First-principles data

Compound & Symmetry & Method & Remark & Result \\
\hline
SrYAuS3 & Cmcm & DFT (r2SCAN) & has imaginary modes & most negative phonon frequency -29 cm^-1; largest phonon frequency in the Brillouin zone 306 cm^-1 \\
BaGeN2 & I-42d & DFT (r2SCAN) & has imaginary modes & most negative phonon frequency -39 cm^-1; largest phonon frequency in the Brillouin zone 793 cm^-1 \\
Ba2SrMoO6 & C2/m & DFT (r2SCAN) & has imaginary modes & most negative phonon frequency -23 cm^-1; largest phonon frequency in the Brillouin zone 783 cm^-1 \\
Ba2GaF8 & P-1 & DFT (r2SCAN) & has imaginary modes & most negative phonon frequency -51 cm^-1 \\
SrCoF6 & R-3 & r2SCAN+U & has imaginary modes & most negative phonon frequency -38 cm^-1; largest phonon frequency in the Brillouin zone 690 cm^-1; highest LO phonon frequency at Γ 689 cm^-1 \\
PuS2 & P4/nmm & DFT (r2SCAN) & has imaginary modes & most negative phonon frequency -69 cm^-1; largest phonon frequency in the Brillouin zone 290 cm^-1 \\
Bi2Ge3S6 & C2/m & DFT (r2SCAN) & has imaginary modes & most negative phonon frequency -92 cm^-1; largest phonon frequency in the Brillouin zone 300 cm^-1; highest LO phonon frequency at Γ 298 cm^-1 \\
Bi3IrO7 & Cmcm & DFT (r2SCAN) & has imaginary modes & most negative phonon frequency -141 cm^-1 \\
Na3Cr2H9 & P-3m1 & DFT (r2SCAN) & has imaginary modes & most negative phonon frequency -119 cm^-1; largest phonon frequency in the Brillouin zone 1906 cm^-1; highest LO phonon frequency at Γ 1905 cm^-1 \\
BaAuTeF & P4/nmm & r2SCAN+rVV10 & has imaginary modes & most negative phonon frequency -41 cm^-1; largest phonon frequency in the Brillouin zone 315 cm^-1; highest LO phonon frequency at Γ 315 cm^-1 \\
YB3O6 & Ibam & DFT (r2SCAN) & has imaginary modes & most negative phonon frequency -62 cm^-1; largest phonon frequency in the Brillouin zone 1547 cm^-1; highest LO phonon frequency at Γ 1544 cm^-1 \\
InTa3O9 & P21/m & DFT (r2SCAN) & has imaginary modes & most negative phonon frequency -36 cm^-1; largest phonon frequency in the Brillouin zone 967 cm^-1 \\